Simulation summary

When SmAgPb [P63mc] is calculated with HISS, the spin polarisation near the Fermi level is 68.95 % and the maximum site-projected spin moment is 5.157 μ_B. When a (100)-oriented surface of LaMn₂SiN [#63] (film 3.8 angstroms in thickness) is calculated with N12 (remark: not the ground state; doubtful), the spin polarisation near the Fermi level is -25.48 %. We ran PBEsol on a (110)-oriented surface of FeZn intermetallic [#123] (film 10.7 angstroms in thickness) (remark: doubtful) and found that its spin polarisation near the Fermi level is -17.55 %. When a 2D form of hafnium zirconium vanadium selenide (Hf₂ZrV₂Se₁₀) [#12] (2-layer) is calculated with BEEF-vdW (remark: doubtful), the spin polarisation near the Fermi level is 78.85 %.